Computed values

DFT (PBE) gives the (001) surface of Sr [Fm-3m] (15.0 Å film) a nearest-neighbor distance averaged over all atoms of 4.228 Å, a z_max − z_min of the slab's atomic positions of 12.02 Å and a shortest interatomic distance d_min of 4.221 Å. DFT (PBEsol) predicts that the (010) CuAg2Co surface [C2/m] (4.0 Å thick film) has a nearest-neighbor distance averaged over all atoms of 2.505 Å, a z_max − z_min of the slab's atomic positions of 2.781 Å and a shortest interatomic distance d_min of 2.076 Å. DFT (PBE) predicts that the (11-20) Li3Na3Sb2 surface [P3m1] (7.6 Å thick film) has a nearest-neighbor distance averaged over all atoms of 2.928 Å, a z_max − z_min of the slab's atomic positions of 7.156 Å and a shortest interatomic distance d_min of 2.758 Å. PBE+D3(BJ) predicts that a sheet of SnCuO2 [P4mm] (3L) has a nearest-neighbor distance averaged over all atoms of 2.028 Å, a distance between the outermost atomic planes of 9.983 Å and a mean interlayer d-spacing of 4.225 Å.